First-principles data

formula  space group  theory  result
SrNb2Ir2  I4/mmm  r2SCAN  states at the Fermi level per eV per atom of its element (Sr 4d) 0.44; states at the Fermi level per eV per atom of its element (Nb 4d) 0.68; states at the Fermi level per eV per atom of its element (Ir 5d) 0.18
Ni2VSn  C2/m  r2SCAN  sizes of spin moments (with spin-orbit coupling, V) 1.59 μB
RbLiInBr3  P2_1/m  r2SCAN+rVV10 shifted to the HSE06 gap  refractive index at long wavelengths 1.82; electronic permittivity 3.31; refractive index at 589 nm 1.88; birefringence at long wavelengths 0.042; birefringence at 589 nm 0.052; Abbe number 18
Mg2ZrZn  Pmmm  r2SCAN  permittivity at 633 nm (ε1) -0.10; permittivity at 633 nm (ε2) 12